[DFT-r2SCAN] InGaTa2O8 (Cm) (remark: doubtful): conduction-band effective mass = 2.58 m_0
[HSE06+BSE] KCN (Cc), at 0.5 GPa: binding energy of the lowest Q = 0 exciton = 3.047 eV, excitation energy of the lowest-lying bright excitonic state = 4.052 eV, spectral reflectance at 589 nm = 5.142 %, real part of the complex refractive index at 589 nm = 1.587; vs experiment: KCN (cubic, Fm-3m) at ambient pressure: refractive index = 1.41 (at 589 nm)
[MACE-MPA-0 (machine-learned potential)] TaMo3S5Te3 (Pm) (remark: doubtful: it includes the strain energy of another functional's geometry): E_form = -0.65 eV/atom
[DFT-r2SCAN] FeCuC5N6O (I4mm), +1.6% biaxial strain in the (110) plane, other dimensions held: largest single-site spin moment (m_max) = 0.710 Bohr magnetons, E_strain = 2.246 meV per atom, average in-plane stress (σxx + σyy)/2 (tensile > 0) = 1.440 GPa